Simulation summary

* La3CuPbSe7 in P63: PET-OMat-S (machine-learned potential) mean atomic volume 27.1 Å³/atom
* Pb2SnHg2Te5 in R3m: MACE-MPA-0 (machine-learned potential) mean atomic volume 32.3 Å³/atom
* YScInN3 in Imm2, +0.75% uniaxial strain along [001]: DFT (PBEsol) mean atomic volume 12.8 Å³/atom
* NiNb in Pm3̄m, no. 221: OFR2 mean atomic volume 14.1 Å³/atom